Q: What does ωB97X-D3(BJ) give for the gas-phase addition MoO2Cl2 + SiH3N(CH3)2 → MoO(N(CH3)2)(SiH3O)Cl2?
A: The Hirshfeld partial charge on Mo in the reaction product is 0.88 e and the Hirshfeld partial charge on Si in the reaction product is 0.36 e.

Task: estimate the ωB97X-D3(BJ) result for the gas-phase reaction Mo((CH3)3CN)2(N(CH3)2)2 + SiH3OH → Mo((CH3)3CNH)((CH3)3CN)(N(CH3)2)2(OSiH3) (second reactant: a molecular model of a lone silanol, in its smallest model; surface modeled: silica).
Answer: Hirshfeld partial charge on Mo in the reaction product 0.84 e